Computed values

- α-cristobalite SiO2(101) with 4.9 single silanols per nm², band of the O-H stretch of weakly hydrogen-bonded OH bonded to Si (the higher in wavenumber of 2 such; 2 modes per cell) at the reacting site before the step O-H* + SiMe3(OEt) → O-SiMe2(OEt)* + CH4, 1.6 nm² cell: DFT-PBEsol mean length of the stretching bonds 0.979 Å